Computed values

When a Zn atom (neighbours O at 1.90, 2.01 and 2.06 Å; nearest metal Ga at 2.78 Å; 1.9 Å from the defect) at an O vacancy (charge +1; the missing O was bonded to 1 In and 3 Zn; nearest metals In at 1.6 Å, Zn at 1.9 Å, Zn at 2.3 Å, Zn at 2.4 Å and Ga at 3.6 Å) in amorphous phase of InGaZnO4 (270 K/ps quench) is calculated with r2SCAN (remark: not checked against measurements; a learned potential made the glass; the isotropic part lacks core polarization; this form is never the stable one in HSE06), the isotropic HFCC of ⁶⁷Zn is 140 MHz, the smallest-magnitude principal value of the ⁶⁷Zn hyperfine tensor is 132 MHz, the ⁶⁷Zn HFC tensor principal value of intermediate magnitude is 135 MHz and the largest-magnitude ⁶⁷Zn A-tensor principal component is 153 MHz. When a Zn atom (neighbours O at 1.89, 1.90 and 2.00 Å; nearest metal Zn at 2.65 Å; 1.94 Å from the defect) at an O vacancy (charge +1; the missing O was bonded to 4 Zn; nearest metals Zn at 1.8 Å, Zn at 1.9 Å, Zn at 2.0 Å, Zn at 2.4 Å and Zn at 3.1 Å) in amorphous Ga-Zn oxide (Ga:Zn = 1:5) is calculated with LAK on r2SCAN geometries (remark: not checked against measurements; a learned potential made the glass; the isotropic part lacks core polarization; this form is never the stable one in HSE06), the isotropic HFCC of ⁶⁷Zn is 187 MHz, the smallest-magnitude principal value of the ⁶⁷Zn hyperfine tensor is 172 MHz, the ⁶⁷Zn HFC tensor principal value of intermediate magnitude is 177 MHz and the largest-magnitude ⁶⁷Zn A-tensor principal component is 210 MHz.